Calculations on LuH3O3 (P63) (+3% biaxial strain in the (11-20) plane, other dimensions held) with DFT-PBEsol (remark: doubtful: a control may not isolate what it is meant to, or may not be quite as described) yield a shortest Lu–neighbor distance in the first coordination shell of 2.373 Å and a d_max from Lu to its first coordination shell of 2.747 Å.
Calculations on La2YLuO6 (P3m1) with DFT-PBE (remark: doubtful) yield a shortest Lu–neighbor distance in the first coordination shell of 2.202 Å.
With DFT-PBEsol, we obtain for M'-LuTaO4 (P2/c) a shortest Lu–neighbor distance in the first coordination shell of 2.239 Å and a d_max from Lu to its first coordination shell of 2.494 Å.
Calculations on LuGa3O6 (Cm) with DFT-PBE yield a shortest Lu–neighbor distance in the first coordination shell of 2.128 Å and a d_max from Lu to its first coordination shell of 2.247 Å.